First-principles data

| compound | space group | case | functional | remark | ionization potential (IP) [eV] |
|---|---|---|---|---|---|
| (11-20)-oriented SrCuBi surface | P-6m2 | 9.1 Å film | r2SCAN | - | 3.32 |
| (100)-oriented HgZn2S2Te surface | Imm2 | 8.0 Å film | r²SCAN+SOC | - | 5.69 |
| (100)-oriented AgCd2GaO4 surface | I-42m | 10.2 Å film | r2SCAN | - | 6.74 |
| (11-20)-oriented BeZnS2 surface | Cm | 7.2 Å film | MS1 | - | 6.48 |
| (11-20)-oriented In4P3As surface | P3m1 | 4.2 Å film | HISS | - | 6.21 |
| PtSSe | P-3m1 | sheet, 4 layers | rev-vdW-DF2 | - | 4.60 |
| Ga2SeS | R3m | sheet, 3 layers | rev-vdW-DF2 | doubtful | 5.35 |
| (110)-oriented Cu2SnS2Se surface | Cmc2_1 | 17.3 Å film | HSE06 | - | 5.37 |
| Si2Te2I | P-1 | sheet, 4 layers | mTASK | - | 5.00 |
| (11-20)-oriented LaPbSbO6 surface | P312 | 10.9 Å film | r²SCAN+rVV10 | - | 7.13 |
| In4GaN5 | Imm2 | (100) surface, 3.4 Å film | r²SCAN+SOC | - | 5.44 |
| (100)-oriented Sn2Ge3SeTe4 surface | Imm2 | 8.4 Å film | optPBE-vdW | - | 4.55 |